Computed values

Nb6CN2 (space group No. 162) was studied in DFT-LDA, where its volume per atom equals 13 A^3/atom.